We ran DFT (r2SCAN) on an O atom (bonded to 1 In, 1 Ga and 2 Zn; to 1 Ga and 2 Zn without the defect; 2.69 Å from the defect) at interstitial H (charge -1; as H on metal; nearest metals Zn at 1.6 Å, In at 1.9 Å, Zn at 2.9 Å, In at 3.1 Å and Ga at 3.2 Å) in a-InGaZnO4 cooled at a rate of 270 × 10¹² K/s (remark: such values missed their lab check; a learned potential made the glass; usually not the lowest form at this charge) and found that its C_Q(¹⁷O) is -4.29 MHz and its η (EFG) is 0.84.